a parallel bilayer of GaSe-type InTe in AbbA AbbA stacking, sites lettered from the bottom, anions in capitals; r2SCAN+rVV10 (remark: not checked against measurements); ΔE_stack w.r.t. AbbA BccB: 97.21 meV per unit cell; vertical distance between the nearest atomic planes of adjacent layers: 4.259 angstrom
bilayer of GaSe-type GaInSe2 (Se-Ga-In-Se from the bottom) in AbbA AbbA stacking, stacking notation starts at the bottom, capitals mark anions; HSE06-D3(BJ) on r2SCAN+rVV10 geometries (remark: not checked against measurements; sensitive to the layer spacing, which this method didn't relax); ΔE_stack w.r.t. AbbA BccB: 120.97 meV per unit cell
bilayer of GaSe-type In2SeTe (Se-In-In-Te from the bottom) on GaSe-type In2SeTe (Te-In-In-Se from the bottom) with its upper layer shifted 5/12 of the cell's long diagonal from AbbA AbbA stacking, sites lettered from the bottom, anions in capitals, AbbA BccB is at 1/3; r2SCAN+rVV10 (remark: not checked against measurements); ΔE_stack w.r.t. AbbA BccB: 14.35 meV per unit cell; vertical distance between the nearest atomic planes of adjacent layers: 3.127 angstrom; potential step ΔV (upper minus lower vacuum): 16.5 mV
bilayer of GaSe-type GaInS2 (S-In-Ga-S from the bottom) on GaSe midway between AbbA BccB and AbbA CaaC stacking, site order bottom to top, uppercase = anion, coherently strained layers; optB86b-vdW (remark: not checked against measurements; sensitive to the choice of valence shells); ΔE_stack w.r.t. AbbA BccB: 14.02 meV per unit cell; vertical distance between the nearest atomic planes of adjacent layers: 3.214 angstrom
parallel-aligned GaSe homobilayer halfway along the AbbA BccB to AbbA CaaC switching pathway, ε_xx = ε_yy = -4%, atomic planes listed from the bottom, A/B/C for anions and a/b/c for cations; rev-vdW-DF2 (remark: not checked against measurements; sensitive to the choice of valence shells); ΔE_stack w.r.t. AbbA BccB: 11.50 meV per unit cell; vertical distance between the nearest atomic planes of adjacent layers: 3.386 angstrom